We ran r2SCAN on Fe6Ge5 (space group C2/m) (at 600 K) and found that its third- to second-order force ratio F3/F2 in percent at classical thermal displacements is 26, its percent of heat-carrying phonon scattering due to four-phonon processes is 11 and its tunnelling contribution as a percentage of thermal conductivity is 41. When VLa4OSe6 (space group P63mc, #186) (at a temperature of 600 K) is calculated with r2SCAN, the third- to second-order force ratio F3/F2 in percent at classical thermal displacements is 24, the percent of heat-carrying phonon scattering due to four-phonon processes is 28 and the tunnelling contribution as a percentage of thermal conductivity is 50.